Computed values

Compound; Case; Method; Remark; Result
α-cristobalite SiO2(101) with 4.9 single silanols per nm²; band of the O-H stretch of weakly hydrogen-bonded OH bonded to Hf and Si (one mode per cell) at the reacting site after the step O-HfBr3* + NH3 → O-HfBr2(NH2)* + HBr (earlier: HfBr4 binds at O-H and loses Br as HBr), 1.6 nm² cell; GGA-PBEsol; "another conformer than in r2SCAN+rVV10; the product may have lower forms"; mean length of the bonds involved in the stretch 0.985 Å
bare W(110); "band of the W-O stretch of O bonded to Mo and three W (mixed with the Mo-O stretch of O bonded to Mo and three W; the 2nd highest in wavenumber of 3 such; 2 modes per cell) at the reacting site after the step MoO2Cl* → MoO2* + Cl* (earlier: MoO2Cl2 dissociates at its bond to Cl), 1.1 nm² cell"; GGA-PBEsol; "other bonds also changed, which the equation doesn't show; the product may have lower forms"; mean length of the bonds involved in the stretch 2.138 Å
clean (111) surface of aluminum; "band of the antisymmetric Al-O stretch of O bonded to three Al (the lower in wavenumber of 2 such; one mode per cell) at the reacting site after the step MoO2Cl2 → MoOCl2* + O*, 1.1 nm² cell"; r2SCAN+rVV10; the product may have lower forms; "mean length of the bonds involved in the stretch 1.834 Å; Cartesian interatomic force constant along the bond 9.4 eV/Å²"
clean (111) surface of rhodium; band of the antisymmetric C-H stretch of CH2 bonded to C and Rh (one mode per cell) at the reacting site after the step ZnEt2 → ZnEt* + Et*, 1.0 nm² cell; r2SCAN+rVV10; the product may have lower forms; "mean length of the bonds involved in the stretch 1.097 Å; Cartesian interatomic force constant along the bond 29.0 eV/Å²"